First-principles data

amorphous indium gallium zinc oxide with an atomic ratio of In:Ga:Zn = 1:3:6, O atom (bonded to 2 Ga and 1 Zn; 3.30 Å from the defect) at an O vacancy holding one H (charge -1; as H on metal; the missing O was bonded to 1 Ga and 3 Zn; nearest metals Zn at 1.5 Å, Ga at 1.7 Å, Zn at 2.0 Å, Zn at 2.3 Å and Ga at 3.4 Å)
functional: HSE06 on r²SCAN geometries
remark: such values missed their lab check; a learned potential made the glass; metals trap two of the electrons, and in HSE06 such forms are almost never as stable as charge +1
C_Q (e²qQ/h) of ¹⁷O: 5.86 MHz

a-Ga-Zn-O (cation ratio Ga:Zn = 5:1), O atom (bonded to 3 Ga; 3.69 Å from the defect) at interstitial H (charge -1; as H on metal; nearest metals Zn at 1.6 Å, Ga at 1.8 Å, Ga at 2.7 Å, Ga at 2.8 Å and Ga at 2.8 Å)
functional: LAK on r²SCAN geometries
remark: such values missed their lab check; a learned potential made the glass; usually not the lowest form at this charge
C_Q (e²qQ/h) of ¹⁷O: 5.45 MHz

amorphous Ga-Zn oxide (Ga:Zn = 2:1), O atom (bonded to 2 Ga at 1.79 Å), defect-free, quenched sample 4
functional: r2SCAN
remark: such values missed their lab check; a learned potential made the glass; the sign means little, as η is near 1
C_Q (e²qQ/h) of ¹⁷O: 4.92 MHz
asymmetry parameter η of the electric field gradient tensor: 0.94

amorphous indium gallium zinc oxide with an atomic ratio of In:Ga:Zn = 1:3:2, O atom (bonded to 1 Ga and 3 Zn; to 4 Zn without the defect; 3.61 Å from the defect) at interstitial H (charge -1; as a hydroxyl; nearest metals Zn at 2.7 Å, Ga at 2.7 Å, Ga at 2.9 Å, In at 2.9 Å and Ga at 3.2 Å)
functional: r2SCAN
remark: such values missed their lab check; a learned potential made the glass; metals trap two of the electrons, and in HSE06 such forms are almost never as stable as charge +1
C_Q (e²qQ/h) of ¹⁷O: 4.81 MHz
asymmetry parameter η of the electric field gradient tensor: 0.45

amorphous indium gallium zinc oxide with an atomic ratio of In:Ga:Zn = 1:2:1, O atom (bonded to 1 In and 2 Ga; 3.99 Å from the defect) at interstitial H (charge -1; as a hydroxyl; nearest metals Zn at 2.5 Å, Ga at 2.5 Å, Ga at 2.6 Å, Zn at 2.9 Å and Ga at 3.1 Å)
functional: r2SCAN
remark: such values missed their lab check; a learned potential made the glass; it may ionize in a larger cell; metals trap two of the electrons, and in HSE06 such forms are almost never as stable as charge +1; includes a lasting rearrangement of the glass
C_Q (e²qQ/h) of ¹⁷O: -4.71 MHz
asymmetry parameter η of the electric field gradient tensor: 0.65

a-In-Ga-O (cation ratio In:Ga = 1:1), O atom (bonded to 2 In and 1 Ga at 1.83 to 2.14 Å), defect-free, quenched sample 7
functional: HSE06 on r²SCAN geometries
remark: such values missed their lab check; a learned potential made the glass
C_Q (e²qQ/h) of ¹⁷O: 4.46 MHz

a-In-Zn-O (cation ratio In:Zn = 1:5), O atom (bonded to 4 Zn; 3.83 Å from the defect) at interstitial H (charge -1; as a hydroxyl; nearest metals Zn at 2.4 Å, Zn at 2.4 Å, Zn at 2.5 Å, Zn at 2.6 Å and Zn at 2.6 Å)
functional: HSE06 on r²SCAN geometries
remark: such values missed their lab check; a learned potential made the glass; it may ionize in a larger cell; metals trap two of the electrons, and in HSE06 such forms are almost never as stable as charge +1; includes a lasting rearrangement of the glass
C_Q (e²qQ/h) of ¹⁷O: 1.99 MHz

a-In-Zn-O (cation ratio In:Zn = 2:1), O atom (bonded to 4 In at 2.11 to 2.30 Å), defect-free, quenched sample 3
functional: HSE06 on r²SCAN geometries
remark: such values missed their lab check; a learned potential made the glass
C_Q (e²qQ/h) of ¹⁷O: 2.02 MHz

amorphous In-Ga-Zn oxide (In:Ga:Zn = 1:1:4), O atom (bonded to 2 In and 2 Zn; 1.67 Å from the defect) at interstitial H (charge +1; as a hydroxyl; nearest metals Zn at 2.4 Å, Zn at 2.4 Å, Zn at 2.4 Å, Zn at 2.6 Å and In at 2.7 Å)
functional: HSE06 on r²SCAN geometries
remark: such values missed their lab check; a learned potential made the glass; includes a lasting rearrangement of the glass
C_Q (e²qQ/h) of ¹⁷O: -1.90 MHz

a-Ga-Zn-O (cation ratio Ga:Zn = 1:1), O atom (bonded to 1 Ga and 3 Zn at 1.87 to 2.08 Å), defect-free, quenched sample 8
functional: r2SCAN
remark: such values missed their lab check; a learned potential made the glass
C_Q (e²qQ/h) of ¹⁷O: -1.90 MHz
asymmetry parameter η of the electric field gradient tensor: 0.87

a-In-Ga-O (cation ratio In:Ga = 1:2), O atom (bonded to 1 In and 3 Ga at 1.91 to 2.16 Å), defect-free, quenched sample 7
functional: HSE06 on r²SCAN geometries
remark: such values missed their lab check; a learned potential made the glass
C_Q (e²qQ/h) of ¹⁷O: -3.43 MHz

amorphous In-Ga-Zn oxide (In:Ga:Zn = 2:1:3), O atom (bonded to 2 In and 2 Zn; to 1 In and 2 Zn without the defect; 3.24 Å from the defect) at an O vacancy (charge +2; the missing O was bonded to 3 In and 1 Zn; nearest metals In at 2.1 Å, In at 2.4 Å, In at 2.7 Å, Zn at 2.8 Å and Zn at 3.4 Å)
functional: HSE06 on r²SCAN geometries
remark: such values missed their lab check; a learned potential made the glass; includes a lasting rearrangement of the glass
C_Q (e²qQ/h) of ¹⁷O: 1.90 MHz

amorphous indium gallium zinc oxide with an atomic ratio of In:Ga:Zn = 2:3:1, O atom (bonded to 2 In and 1 Ga; 2.60 Å from the defect) at an O vacancy holding two H (charge +2; as one H on metal and a hydroxyl; the missing O was bonded to 2 In and 2 Ga; nearest metals Ga at 1.9 Å, Ga at 2.4 Å, In at 2.5 Å, In at 3.0 Å and In at 3.4 Å)
functional: LAK on r²SCAN geometries
remark: such values missed their lab check; a learned potential made the glass
C_Q (e²qQ/h) of ¹⁷O: 5.80 MHz

In2O3 in the amorphous state, O atom (bonded to 4 In; 3.07 Å from the defect) at an O vacancy (charge 0; the missing O was bonded to 4 In; nearest metals In at 2.0 Å, In at 2.2 Å, In at 2.5 Å, In at 2.5 Å and In at 3.4 Å)
functional: HSE06 on r²SCAN geometries
remark: such values missed their lab check; a learned potential made the glass; it may ionize in a larger cell
C_Q (e²qQ/h) of ¹⁷O: 1.43 MHz

amorphous indium gallium zinc oxide with an atomic ratio of In:Ga:Zn = 2:1:2, O atom (bonded to 1 In, 1 Ga and 2 Zn; 3.23 Å from the defect) at interstitial H (charge -1; as a hydroxyl; nearest metals In at 2.6 Å, In at 2.6 Å, Zn at 2.8 Å, In at 2.9 Å and Zn at 3.1 Å)
functional: r2SCAN
remark: such values missed their lab check; a learned potential made the glass; it may ionize in a larger cell; metals trap two of the electrons, and in HSE06 such forms are almost never as stable as charge +1
C_Q (e²qQ/h) of ¹⁷O: 2.34 MHz
asymmetry parameter η of the electric field gradient tensor: 0.57

a-In-Ga-O (cation ratio In:Ga = 1:5), O atom (bonded to 3 Ga; 3.85 Å from the defect) at interstitial H (charge -1; as a hydroxyl; nearest metals Ga at 2.5 Å, Ga at 2.5 Å, Ga at 2.6 Å, Ga at 2.6 Å and Ga at 3.0 Å)
functional: r2SCAN
remark: such values missed their lab check; a learned potential made the glass; metals trap two of the electrons, and in HSE06 such forms are almost never as stable as charge +1
C_Q (e²qQ/h) of ¹⁷O: 3.29 MHz
asymmetry parameter η of the electric field gradient tensor: 0.61